Calculated properties

## diamond cubic silicon in No. 227, Cu(i)-Ga(Si) associate
HSE06 results
net spin moment (charge 0): 0 μB

## lithium hexathiohypodiphosphate in No. 164, N(S) center, site 6i at 0.44 0.56 0.75
r2SCAN with HSE06 band edges results
emission width at 300 K (electron capture at charge 0): 0.59 eV

## Sr2ZnO3 in Pnma, (101) surface, ending in Sr over 2 O and Sr
r²SCAN results
outer atoms move out from slab middle (Sr): -0.30 Å

## BeCd4Se5 in No. 82, Li(Be) center
DD-RSH-CAM results
remark: further charges may be stable
transition level above valence band (+1/-1): 0.41 eV
transition level below conduction band (+1/-1): 2.04 eV